| formula | space group | theory | result |
|---|---|---|---|
| TlNpGeSe3 | P21/m | r²SCAN+rVV10 | field gradient Vzz (Tl) 13.5 ×10²¹ V/m²; field gradient's asymmetry (Tl) 0.53; field gradient Vzz (Ge) -4.84 ×10²¹ V/m²; field gradient's asymmetry (Ge) 0.31; quadrupole coupling size (Ge) 23.0 MHz; highest NQR line (Ge) 3.80 MHz |
| AtBa8P5 | I-4 | r²SCAN+rVV10 | field gradient Vzz (At) 8.01 ×10²¹ V/m²; field gradient's asymmetry (At) 0.00 |